amorphous SiO2 slab bearing 4.1 OH per square nanometer of surface, band of the Si-O stretch of OH bonded to Hf and Si (one mode per cell) at the reacting site after the step (O)2HfCl2* + H2O → (O)2HfCl(OH)* + HCl (earlier: HfCl4 binds at O-H and loses Cl as HCl, then the grafted group loses Cl as HCl to another O-H), 1.5 nm² supercell | PBEsol (remark: one small patch, and a learned potential made the glass; the product may have lower forms) | mean length of the bonds involved in the stretch 1.685 angstrom
β-Si3N4(0001) with 6.0 NH2 and 6.0 NH per nm², band of the antisymmetric Si-C stretch of CH3 bonded to Si (mixed with the rock of CH3 bonded to Si; the lower in wavenumber of 2 such; one mode per cell) at the reacting site after the step N-H* + SiMe2(NMe2)2 → N-SiMe2(NMe2)* + HNMe2, 1.5 nm² cell | r2SCAN+rVV10 (remark: the product may have lower forms) | mean length of the bonds involved in the stretch 1.872 angstrom | longitudinal interatomic force constant (Cartesian IFC) of the bond 14.3 eV/Å² | relative weight of the specified vibration in the band 48 %
clean Ir(111), band of the symmetric C-H stretch of CH3 bonded to Ga (2 modes per cell) at the reacting site after the step GaMe3 → GaMe2* + Me*, 1.0 nm² supercell | rev-vdW-DF2 (remark: the product may have lower forms) | mean length of the bonds involved in the stretch 1.101 angstrom
hydroxylated (-111) surface of monoclinic HfO2 with 2.3 terminal OH/nm² and 2.3 bridging OH/nm², band of the Hf-O stretch of O bonded to Hf and Mo (mixed with the antisymmetric Hf-O stretch of O bonded to three Hf and Mo; Mo-O stretch of O bonded to three Hf and Mo; one mode per cell) at the reacting site before the step O-MoO2Cl* + H2O → O-MoO2(OH)* + HCl (earlier: MoO2Cl2 binds at O-H and loses Cl as HCl), 1.3 nm² supercell | r2SCAN+rVV10 | mean length of the bonds involved in the stretch 2.197 angstrom | longitudinal interatomic force constant (Cartesian IFC) of the bond 2.7 eV/Å²